First-principles data

We ran HSE06 on Na2BeO2 (space group Ibam) and found that its computed least direct gap is 5.71 eV. We ran r2SCAN+U on bixbyite Ti2O3 (space group Ia-3) and found that its density is 4.32 g/cm³ and its energy above competing phases is -44 meV/atom. As measured, Ti2O3 (hexagonal, R-3c) has a density of 4.6 g/cm³ (theoretical density). We ran r2SCAN on RhTe3 (space group Pnnm) and found that its energy given off on taking up solid S is 0.14 eV per S atom and its mass that the first step takes up as S is 17.6 %. We ran r2SCAN on Al2(P2O6)(O2) (space group P-1, no. 2) and found that its net magnetic moment is 0.00 μB/atom. We ran r2SCAN on CoNiPd6Si4 (space group P-62m, no. 189) and found that its shear modulus is 51 GPa and its Young's modulus is 140 GPa. We ran diffusion Monte Carlo on cohesion (with LDA's fixed nodes) on anti-Ruddlesden–Popper Ba4As2O (space group I4/mmm, no. 139) and found that its cohesive energy by diffusion Monte Carlo is 4.09 eV per atom. We ran r2SCAN on Sr2Y2O5 (space group P21/m) and found that its computed least direct gap is 3.54 eV. We ran r2SCAN on NaSr2ReO6 (space group P21/c) and found that its density is 5.92 g/cm³ and its cohesive energy is 5.45 eV/atom. When Al2ZrO5 (space group Pmmn, no. 59) is calculated with the RPA on formation and cohesion (on r2SCAN's orbitals) (remark: from hcp Zr), the formation energy by the RPA is -3.39 eV per atom. When CoPd14Tl5BH4 (space group P4/m, no. 83) is calculated with r2SCAN, the density is 12.46 g/cm³, the energy above competing phases is 53 meV/atom, the cohesive energy is 3.75 eV/atom and the states at Fermi level is 0.18 per eV per atom. We ran r2SCAN+rVV10 on the (100) surface of Cd3ZnTe4 (space group P-43m) and found that its surface energy is 0.47 J/m2. We ran r2SCAN+rVV10 on MoAu5P4 (space group P21/m) and found that its formation energy is -0.15 eV/atom.